First-principles data

When ordered In0.75Ga0.25S [Pm] is calculated with r2SCAN+rVV10, the K_0 is 35 GPa.